| Formula | Space group | expt. | Theory | Result |
|---|---|---|---|---|
| AlBiO<sub>3</sub> | Cc | AlBiO3 (perovskite, R3c): density 8.201 g/cm³ (from unit-cell volume) | r²SCAN | density 6.29 g/cm³; energy above competing phases 54 meV/atom; cohesive energy 5.13 eV/atom |
| Fe<sub>2</sub>Mg<sub>8</sub>O<sub>11</sub> | P-1 | - | HSE06 | calculated band gap 3.4 eV |
| In<sub>4</sub>Si | P-43m | - | r²SCAN | volume 27 Å³ per atom |
| Ni6MoO9 | R-3 | - | r2SCAN+U | volume 10 Å³ per atom |